Computed values

When the point defect As_{Ga} in ZnInGaO4 (IGZO) [R3m] (single-mode RTA at T = 300 K, ordered approximant, net defect charge +2 e, 1×10²⁶ defects/m³, e-ph scattering omitted) is calculated with PBEsol (partly with r²SCAN force constants) + T-matrix and Boltzmann transport (remark: the same calculation in r2SCAN missed its lab check on dopants that give free carriers; the defect's scattering is probably a little low; the real, disordered material conducts heat much less well), the cutoff phonon mean free path for 50% accumulation of κ_lat is 200 nm.